DFT results

| Formula | Symmetry | System | Theory | Remark | Electron affinity [eV] |
|---|---|---|---|---|---|
| Bi2Sb2TeSe5 | - | 2D form | r2SCAN+D3(BJ) | - | 4.91 |
| In2GaNSb2 | No. 156 | (11-20) facet, 4.1 Å thick layer | sX-LDA | doubtful: this k-mesh is coarse for a metal | 3.87 |
| Cd3ZnS3Te | Cm | (010) surface, 8.3 Å film | DFT-LDA | - | 4.17 |
| In2Al3Sb5 | I-4m2 | (100) surface, 8.9 Å film | DFT-LDA | - | 4.22 |
| MgSnZn2O4 | No. 8 | (010) facet, 5.0 Å thick layer | HSE12 | - | 2.06 |
| ZrSn2S2Se4 | No. 8 | 2D form, N = 2 layers | rVV10 | doubtful | 5.98 |
| YAsSe | No. 62 | (010) facet, 3.9 Å thick layer | mTASK | - | 4.31 |
| Mg2Al2Se3Te2 | No. 164 | 2D form, N = 2 layers | rVV10 | - | 3.55 |
| Hf4ZrS8Te2 | No. 12 | 2D form, 1 layer thick | BEEF-vdW | - | 5.21 |
| Li2BrI | No. 122 | (110) facet, 4.3 Å thick layer | DFT (PBEsol) | doubtful: this method may have relaxed the cell to another structure than the given one | 2.07 |
| Tl2Te3 | No. 15 | (010) facet, 12.9 Å thick layer | SG4 | - | 3.82 |
| KCdAs | No. 129 | (100) facet, 4.5 Å thick layer | optB88-vdW | - | 1.62 |
| GaAl2P3 | C2221 | (110) surface, 10.4 Å film | DFT-LDA | - | 4.89 |
| Ba4SbI5 | No. 12 | (100) facet, 10.1 Å thick layer | HSE06 hybrid DFT | - | 2.33 |
| Al6AsSb5 | No. 5 | (100) facet, 12.9 Å thick layer | HSE06 hybrid DFT | - | 4.07 |
| Sc2InAl2N5 | Imm2 | (010) surface, 4.4 Å film | HSE12 | - | 1.80 |